Task: estimate the CHGNet 0.3.0 (machine-learned potential) result for A15 Mo3Al [Pm-3n].
Answer: average volume per atom 15.5 Å^3/atom

Q: What does HSE06 give for tetragonal intermetallic ZrPd<sub>5</sub>Ga [P4/mmm] (+1% uniaxial strain parallel to [001])?
A: The average volume per atom is 16.1 Å^3/atom.